First-principles data

| crystal | space group | functional | result |
|---|---|---|---|
| Ge3N4 (10-10)/KLaTe2 (10-14) stack | - | r²SCAN+rVV10 | work of separation 1.38 J m⁻²; shortest interatomic distance across the interface 2.21 Å; interfacial dipole energy 0.658 eV |
| AlF3 (01-12)/Zr3GeO8 (001) stack | - | r²SCAN+rVV10 | work of separation 1.39 J m⁻²; shortest interatomic distance across the interface 1.90 Å; interfacial dipole energy 2.95 eV |
| MoSe2 (0001)/KNdS2 (0001) stack | - | r²SCAN+rVV10 | work of separation 0.238 J m⁻²; shortest interatomic distance across the interface 3.27 Å; interfacial dipole energy 1.85 eV |
| 1L-HfS2 supported on Td-WTe2 | - | r²SCAN+rVV10 | Wad (unrelaxed) 0.253 J m⁻²; interlayer distance 3.34 Å; work function Φ of the contact 4.66 eV; vacuum level shift on adding the 2D layer 0.480 eV |
| PbS (110) deposited on GeS (100), coincidence cell 3 | - | r²SCAN+rVV10 with HSE06 band edges | VBO (PbS relative to GeS) 0.719 eV; CBO (PbS relative to GeS) -0.526 eV |
| Ta (110)/FeBO3 (10-11) stack | - | r²SCAN+rVV10 | shortest interatomic distance across the interface 2.10 Å; interfacial dipole energy -0.328 eV |
| β-(In0.25Ga0.75)2O3/β-Al0.75In0.5Ga0.75O3 heterostructure, pseudomorphic on β-In0.25Ga1.75O3(010) | - | a dielectric-dependent hybrid + spin-orbit coupling | CBO (β-Al0.75In0.5Ga0.75O3 relative to β-(In0.25Ga0.75)2O3) 0.476 eV; calculated bandgap of β-(In0.25Ga0.75)2O3 4.45 eV; calculated bandgap of β-Al0.75In0.5Ga0.75O3 4.94 eV |
| hexagonal Al2MnSi | P63/mmc, No. 194 | r²SCAN | net spin moment 0.00 μ_B/atom |